First-principles data

Crystal  Symmetry  Case  Method  Remark  Result
rutile-type TiO2 with 2 substitutional Nd on the Ti sublattice and 1 vacancy on the O sublattice per 12-formula-unit cell  -  most stable of the configurations tested, unstressed P1 structure, axes as in ideal rutile with a ≤ b  LDA  the same calculation in PBEsol on the r2SCAN+rVV10 structure missed its lab check; the rutile cell is partly reconstructed; the rutile cell can't hold a distortion that may lower it  ε_∞ along a 6.28; high-frequency relative permittivity ε_∞ in the b direction 6.48; optical permittivity ε_∞ along c 6.62
reaction Mo(C6H6)* + O* → Mo* + cyclo[CH(O)CHCHCHCHCH]* on Mo(321)  -  -  RPBE//rev-vdW-DF2  the barrier may be far too high, as the path may not begin at the reactant's lowest pose; only an estimate, as no saddle converged  activation barrier from reactants adsorbed at infinite separation 2.52 eV
amorphous SiO2 surface with an OH density of 4.1 nm⁻²  -  MoF6 adsorbed on a full inhibitor layer of (dimethylamino)trimethylsilane (bound by SiMe3(NMe2) + H* → SiC3H9* + C2H7N; 2.8 per nm²), less one molecule per cell,, surface cell area 1.45 nm², p = 10 Pa  transition-state theory on r2SCAN+rVV10  not checked against measurements; one patch of a glass that a learned potential made; the slab has a lower form; with estimated vibrations  log10 θ_eq of the intact molecule at 400 °C, neglecting reactions -9.2
HfSiO4 in non-crystalline form  -  reaction Si-O + H2O → Si-OH + H-O of one molecule with one Si-O bond, at one 1.61 Å bond picked as typical, with the attacked Si bonded to 4 O, and the leaving O to 1 Si and 2 Hf at angles of 96° and 159° to the bond, in the product  r2SCAN+rVV10  a learned potential made the glass; other bonds change too; the attacked bond doesn't fully break  distance between the attacked Si and the leaving O 1.70 Å; Si(attacked)–O(molecule) distance 1.99 Å; internuclear distance r from the transferred H to the O of the attacking molecule 3.23 Å; d(O_leaving–H_transferred) 0.98 Å
Cl substituting for Al at the Σ11 (113)[1-10] symmetric tilt grain boundary in L12 Al3Sc  -  1.81 at/nm² of solute  r2SCAN  -  minimum Cl-Sc distance 2.51 Å; minimum Cl-Al distance 3.08 Å; Q_Bader of solute Cl -0.92 e; expansion normal to the boundary relative to the clean boundary 0.14 Å
Ru on free-standing 1L h-BN with an H-passivated single-ring hexavacancy, one H on each of its 6 edge atoms  -  -  r2SCAN+rVV10  this method missed its lab check; a lower site may be missing; the atom pulls one of the sheet's from its place; a lower state that displaces an atom of the sheet isn't counted  binding energy at the global-minimum site with respect to the free atom, positive if bound 1.74 eV; lowest-energy-site energy with respect to bulk ruthenium 4.94 eV; energy relative to an adatom on the pristine sheet at its deepest site -0.85 eV
gas-phase reaction Al(acac)Cl2 → Al(CH3C(O)CHC(CH2)O)Cl2 + H  -  acac: acetylacetonate  optB88-vdW//PBE0-D3(BJ)  not checked against measurements  ΔH_298K of reaction 376.3 kJ/mol
regular O atom near the a-Al2O3/a-InGaZnO4 interface  -  1.2 Å into the amorphous Al2O3 from interface 1, total charge +1, reaction: O-H → H on another O, sought towards the channel's middle  HISS + transition-state theory with a kT/h prefactor  one path at one site in one model; not checked against measurements  order of magnitude, log10(k/s⁻¹), of the forward rate with zero-point vibrational energy correction at 125 °C 9.9; order of magnitude, log10(k/s⁻¹), of the forward rate with zero-point vibrational energy correction at 400 °C 11.4
CH2CCHCCH2(ads) → CH2CCHCCH(ads) + H(ads) on Al-terminated θ-phase CuAl2(001)  -  -  harmonic transition-state theory on optB88-vdW//rev-vdW-DF2  the same calculation in rev-vdW-DF2 missed its lab check on barriers  log10 of the forward rate coefficient in s⁻¹ at 200 °C 2.9; log10 of the forward rate coefficient in s⁻¹ at 300 °C 4.7; log10 of the forward rate coefficient in s⁻¹ at 400 °C 6.0; log10(k_rev/s⁻¹) at 300 °C, per site at unit coverages 9.2
adsorbate-free Si(001)-2×1 with one Sb atom on the nearest crystallographically similar top site not bonded to the site  -  reaction SiH3CH3(g) → SiH2CH3* + H* (dissociative adsorption) at the two atoms of one dimer (bare Si and bare Si), surface supercell of 2.36 nm²  rev-vdW-DF2//r2SCAN+rVV10  not checked against measurements  reactant adsorption energy (negative if bound) -0.48 eV; product energy referenced to the separated reactants -2.20 eV
HF2⁻-induced Ge–Ge cleavage of Ge(GeH3)(OH)2-GeH3 in water (cluster model for Ge)  -  3 extra explicit H2O, [etchant] = 1 M, associative pathway  LC-ωPBE-D3(BJ)/SMD//B3LYP-D4  this method missed its lab check; the change with temperature is unreliable; a lower path may exist; ωB97M-V's barriers for Ge and SiGe are far above those from measured etch rates  decadic logarithm of the Eyring–Polanyi rate per bond in s⁻¹ at 80 °C with etchant at 1 mol dm⁻³ -11.3
gas-phase dissociation BMe(NH2) → B(NH2) + CH3  -  -  PBE0-D3(BJ)//ωB97X-D3(BJ)  not checked against measurements  bond dissociation energy at 0 K 3.19 eV
zincblende SiGe  F-43m  native silicon interstitial (Si_i), alloy with ordered site occupancy, spin-only moment 1 μ_B at charge state +1, 0 μ_B at charge state 0  HSE06  one charge is never the lowest (negative U); such energies were too low in their lab check  vertical PL energy, conduction band electron captured by the defect at q = +1 0.56 eV; vertical photoionization energy for hole emission from charge state +1 0.53 eV
β-Si3N4  P63/m  silicon on the nitrogen site (SiN), C1 defect of charge +2, with weakly broken C3 symmetry  PBEsol at r2SCAN's lattice  -  Si–N bond length at the defect 1.899 Å
gaseous InHI2  -  name: hydridodiiodoindium  CCSD(T)//ωB97X-D3(BJ)  not checked against measurements; probably a little low, as the bonds to iodine come out too short  VEA 0.66 eV; vertical detachment energy of the anion 2.60 eV
gas-phase reaction IrF6 + SiH4 → IrHF5 + SiH3F  -  -  CCSD(T)//PBE0-D3(BJ)  not checked against measurements  ΔH_298K for the reaction -141.2 kJ/mol
an adlayer of NH2 on Rh(111)  -  1.01 nm² cell  optB88-vdW//rev-vdW-DF2  the surface itself rearranges; at best metastable in rev-vdW-DF2; a forced packing, past saturation; lies above a mixture of thinner and denser layers in rev-vdW-DF2  ΔE_f per adsorbate at 13.9 nm^-2 vs. NH3(g) and H2(g), mean 0.47 eV
am-InGaZnO4  -  O atom (neighbours Ga at 1.84 Å (which has 4 O), Zn at 1.89 Å (3 O), Zn at 2.03 Å (4 O); 3.07 Å from the defect) at interstitial H (charge 0; as H on metal; nearest metals Zn at 1.7 Å, Zn at 1.7 Å, Ga at 3.1 Å, Ga at 3.2 Å and Zn at 3.4 Å)  r2SCAN  a learned potential made the glass; the structure isn't a minimum in HSE06; this form is never the stable one in HSE06  s-like net spin within the atom's PAW radius 0.002 electrons; p component of the local spin magnetization in the PAW sphere 0.079 electrons
C11b MoSi2  -  boron at the silicon position (BSi)  PBEsol  not checked against measurements  hydrostatic strain-induced shift in formation energy at ΔV/V = -1.5% -120 meV; hydrostatic strain-induced shift in formation energy at ΔV/V = +1.5% 114 meV; ΔE_f at -2% biaxial strain in the (001) plane -358 meV; ΔE_f at +2% biaxial strain in the (001) plane 320 meV; formation energy change ΔE_form (uniaxial stress ∥ [100], -1% strain) -66 meV; formation energy change ΔE_form (uniaxial stress ∥ [100], +1% strain) 59 meV
adsorbate-free Ge(100) with p(2×2) dimer buckling  -  reaction SiH2Cl2 → SiH2Cl* + Cl*, supercell area of 1.28 nm²  r2SCAN+rVV10  this method missed its lab check on barriers; a lower path may exist  activation barrier from the adsorbed state 0.30 eV; TS energy relative to separated reactants -0.21 eV
C substituting for Si at the coincidence interface of B20 CoSi(001) with O-terminated α-quartz SiO2(0001)  -  substituting on the most compressed Si site, one solute atom per 1.54 nm², matched at 8:7 surface cells, rotated by 0°, SiO2 strained by 2.9% and 1.8%  r2SCAN  not checked against measurements; an idealized interface, with no sites tried inside the SiO2; the partner has distorted; the host has moments that may be an artifact; the interface was relaxed in a higher electronic state  solute segregation energy, referenced to a substitutional site in bulk CoSi (negative values favour segregation) -1.74 eV
gaseous P(NMe2)3  -  -  PBE0-D3(BJ)  -  magnitude of the dipole moment 1.17 D; energy of the highest occupied molecular orbital -5.70 eV; calculated E_LUMO − E_HOMO 5.45 eV; ZPE 655.1 kJ/mol; S°_298 480 J/(mol K); harmonic frequency of the strongest IR band 2970 cm^-1
w-AlN:Nd with Nd at 16.7% of cation sites  -  stress-free, single Al40Nd8N48 special quasirandom structure, collective polarization reversal through the hexagonal-BN-like intermediate  PBEsol  not checked against measurements  polarization switching barrier 250.5 meV per formula unit; energy difference between the reversed and initial states at fixed dopant positions 9.4 meV per formula unit; P_sp (half the switching charge along c) 120.6 μC cm⁻²
O-site vacancy in the amorphous phase of Ga2O3  -  180-atom supercell, sample 8  HISS  a learned potential made the glass; not checked against measurements  defect level +2/0 below E_C (positive = below the CBM), with each charge state at its minimum-energy site 1.14 eV
gallium nitride GaN  -  silver at the gallium position (AgGa), spin magnetic moments of 1 and 0 μB in charge states -1 and -2, respectively, metastable in charge state -1  DD-r2SCAN  such barriers missed their lab check, and real ones can be far lower  classical barrier for electron capture at charge state -1 (configuration-coordinate diagram) 0.63 eV; E_b (Marcus), electron capture, q = -1 0.70 eV; E_b (Marcus), hole capture, q = -2 1.42 eV
hydrogen-occupied oxygen vacancy (one H) in a-In-Ga-Zn-O, metal atomic ratio In:Ga:Zn = 5:1:6  -  charge state 0, H bonded to In (1.78 Å), closest O 2.45 Å away from H  r2SCAN  a learned potential made the glass  Bader charge of the hydrogen atom -0.39 e
gaseous ReO2⁺  -  triplet, cation of: rhenium dioxide  PBE0-D3(BJ)//ωB97X-D3(BJ)  the singlet is spin-contaminated, so the true gap may differ much; a ground state's spin is unsure  S–T gap E_singlet − E_triplet (without ZPVE) 0.15 eV
reaction Ti(CH3)Br3* + H* → TiBr3* + CH4* on Al-terminated Al3Ti(110)  -  -  harmonic transition-state theory on optB88-vdW//rev-vdW-DF2  the same calculation in rev-vdW-DF2 missed its lab check on barriers  lg(k_f/s⁻¹) at 200 °C, site-normalised, unit coverages 3.4; lg(k_f/s⁻¹) at 300 °C, site-normalised, unit coverages 5.2; lg(k_f/s⁻¹) at 400 °C, site-normalised, unit coverages 6.4
reaction chd* → cyclo[CH2CHCHCHCHCH]* + H* on Ru(0001) precovered with 1.9 (EtCp) per nm²  -  1.59 nm² cell, chd: 1,3-cyclohexadiene  harmonic transition-state theory on r2SCAN+rVV10//rev-vdW-DF2  the same calculation in rev-vdW-DF2 missed its lab check on clean surfaces' barriers; any barrier to entering the layer is left out; may be too fast, as any rise to the separated fragments isn't counted  log₁₀ of the reaction probability per gas-surface collision at 300 °C, without blocking by the layer 0.0
2H-MoS2  P63/mmc  C on Mo's site  DD-RSH-CAM  -  shortest C–S bond length, q = 0 1.83 Å; displacement of C from the lattice site in charge state 0 0.87 Å; shortest C–S bond length, q = -1 1.82 Å; displacement of C from the lattice site in charge state -1 0.81 Å; shortest C–S bond length, q = -2 1.82 Å; displacement of C from the lattice site in charge state -2 0.78 Å
two-atom system of uncharged Rh and Au in free space  -  lowest electronic state found, relative to the separated-atom limit  scalar-relativistic r2SCAN  not checked against measurements  two-body interaction energy at 1.5 Å separation 27.29 eV; two-body interaction energy at 1.6 Å separation 16.60 eV; two-body interaction energy at 1.8 Å separation 5.023 eV; two-body interaction energy at 2 Å separation 0.118 eV; two-body interaction energy at 2.2 Å separation -1.875 eV; two-body interaction energy at 2.4 Å separation -2.468 eV
a shorted capacitor of wurtzite Al0.67Sc0.33N (0001) between Pt(111) electrodes  -  8 cation planes thick, ordered alloy with zigzag chains of the rarer cation, fcc Pt strained to fit the film, abrupt single-domain model, with 2/3 N added for each outermost cation at its top interface, polarized away from the top interface  spin-polarized r2SCAN+rVV10 on geometries relaxed without spin  the same calculation in HSE06 missed its lab check; an electrode reconstructed  n-type Schottky barrier with polarisation pointing away from the interface 2.33 eV; electron barrier height for polarization directed toward the interface 2.13 eV; hole barrier Φ_h at the interface with negative bound polarization charge 0.94 eV; hole Schottky barrier height with polarization pointing toward the interface 1.14 eV